[r2SCAN meta-GGA] V₂N in P-31m, K diffusing by the vacancy mechanism, occupying the V lattice site, associated with a missing V atom: Bader charge of K (at the transition state) = 0.51 e, magnetic moment of K (at the transition state) = 0.01 μB, relaxation volume (at the transition state) = 9.2 Å³, shortest K-N distance (at the transition state) = 2.33 Å, shortest K-V distance (at the transition state) = 2.55 Å